Computed values

Task: estimate the ωB97X-D3(BJ) result for the HfCl4 + In(CH3)3 → Hf(CH3)Cl3 + In(CH3)2Cl TS (ligand exchange, gas phase) (singlet channel, step 2 out of 2).
Answer: In-Cl distance (bond that the reaction forms) 2.47 Å and In-Cl Mayer bond order (bond that the reaction forms) 0.59

Q: What does ωB97X-D3(BJ) give for the abstraction InCl3(g) + GeH3(g) → InCl2(g) + GeH3Cl(g)?
A: The In-Cl distance (reacting bond in the first reactant) is 2.28 Å, the In-Cl Mayer bond order (reacting bond in the first reactant) is 1.06 and the Hirshfeld charge on the In in the first reactant is 0.67 e.